First-principles data

Q: What does BEEF-vdW give for the neutral point defect V_O (site 9 of 10) in CuLi6B4O10 [#1] (calculated in a cell of 42 atoms) (remark: doubtful: the moment doesn't fit the electron count, so bands are partly filled on this k-mesh)?
A: The calculated maximum gap around the Fermi energy is 2.091 eV and the calculated energy separation between the highest filled and lowest empty states is 0.000 eV.

Q: What does optB88-vdW give for the neutral point defect V_Te (next to 3 Bi) in Ge2Bi2STe4 [#160] (36-atom cell, μi = μi(pure element)) (remark: doubtful: it includes the strain energy of another functional's geometry)?
A: The defect formation energy is 1.14 eV.

Q: What does r2SCAN+SOC give for BiAg14Au [#38]?
A: The N(E) within ~0.4 eV of EF is 0.284 states/eV per atom.

Q: What does hybrid DFT (HSE06) give for P2WO8 [#164]?
A: The calculated Eg^dir is 3.106 eV.

Task: estimate the DFT (r2SCAN) result for Au4PtSc5(110) surface [#123] (9.4 Å thick layer).
Answer: specific surface energy 1.23 J/m^2

Q: What does r2SCAN0 give for TiGeTe4 [#36]?
A: The calculated maximum gap around the Fermi energy is 1.653 eV and the calculated energy separation between the highest filled and lowest empty states is 1.653 eV.

Task: estimate the PET-OMAD-S (machine-learned potential) result for Sn2Ti(010) surface [#70] (7.3 Å thick layer).
Answer: specific surface energy 1.06 J/m^2

Q: What does hybrid DFT (HSE06) give for the neutral point defect V_Si (site 1 of 10) in SnSi10C [#6] (calculated in a cell of 48 atoms) (remark: doubtful)?
A: The M_tot per cell is 0.000 Bohr magnetons and the largest on-site spin moment is 0.000 Bohr magnetons.

Q: What does r2SCAN+D3(BJ) give for an atomically thin sheet of PtSnO4 [#12] (layer count 3) (remark: doubtful)?
A: The average electron effective mass is 1.55 m_e.

Q: What does HSEsol give for the point defect Cd_Pd in Al3Cu2PdZr2Sc [#38] (1/4 substitution)?
A: The N(E) within ~0.4 eV of EF is 0.469 states/eV per atom.

Task: estimate the DFT (r2SCAN) result for Ni4PtPdCo8 [#6].
Answer: N(E) within ~0.4 eV of EF 0.991 states/eV per atom, spin polarisation in the vicinity of the Fermi level -70.91 %, largest on-site spin moment 1.998 Bohr magnetons and mixing energy relative to Co4PtNi2 and Co4PdNi2 in the R3m structure -1.798 meV/atom

Q: What does DFT (r2SCAN) give for the (100) surface of GeS2 [Fdd2] (6.4 Å film)?
A: The mean nearest-neighbour distance is 2.152 Å, the geometric slab thickness excluding atomic radii is 5.985 Å and the shortest interatomic distance is 2.062 Å.

Q: What does hybrid DFT (HSE06) give for Sn2YMg [#123]?
A: The N(E) within ~0.4 eV of EF is 0.436 states/eV per atom.

Q: What does DFT (LDA) give for the neutral point defect V_Ca in CaSr2P4 [#9] (28-atom cell, μi = μi(pure element)) (remark: doubtful: it includes the strain energy of another functional's geometry)?
A: The defect formation energy is 4.36 eV.

Task: estimate the DFT (LDA) result for AlSiTe [#166].
Answer: average electron effective mass 0.59 m_e

Task: estimate the r2SCAN+rVV10 result for the point defect Mn_Cu in CuSbTe [#62] (1/8 substitution) (remark: doubtful: it includes the strain energy of another functional's geometry).
Answer: energy of substitution 0.03 eV

Q: What does hybrid DFT (HSE06) give for Sn3Pt7(110) surface [#12] (7.6 Å thick layer)?
A: The calculated energy gap is 0.00 eV.

Q: What does DFT-PBEsol give for Si5C3(11-20) surface [#156] (4.8 Å thick layer)?
A: The N(E) within ~0.2 eV of EF is 0.150 states/eV per atom.

Q: What does hybrid DFT (HSE06) give for Hf6C3N2O(100) surface [#12] (13.7 Å thick layer) (remark: doubtful: it includes the strain energy of another functional's geometry)?
A: The specific surface energy is 2.02 J/m^2.

Q: What does DFT (r2SCAN) give for Na2RbCsS2 [#99]?
A: The V/N is 29.1 A^3/atom.

Q: What does N12 give for inverse Heusler GaCoMn2(110) surface (6.0 Å thick layer) (remark: doubtful)?
A: The N(E) within ~0.2 eV of EF is 1.134 states/eV per atom, the spin polarisation in the vicinity of the Fermi level is 3.97 % and the largest on-site spin moment is 3.024 Bohr magnetons.

Q: What does DFT (r2SCAN) give for a neutral F vacancy (site 1 of 2) in Li2MgCoF6 [R3] (40-atom cell, from the pure elements) (remark: doubtful: the cell's symmetry or starting geometry may have kept it from a lower structure)?
A: The defect formation energy is 6.21 eV.

Q: What does hybrid DFT (HSE06) give for Ga4SrO7 [#15]?
A: The calculated maximum gap around the Fermi energy is 4.368 eV and the calculated energy separation between the highest filled and lowest empty states is 4.368 eV.

Q: What does DFT (r2SCAN) give for the point defect Lu_Sc in Rh6IrSc [#225] (1/4 substitution)?
A: The a-axis lattice constant is 7.701 Å, the average of the 12 shortest interatomic distances from the doping site is 2.755 Å and the atomic volume change ΔΩ/Ω0 is 0.710 %.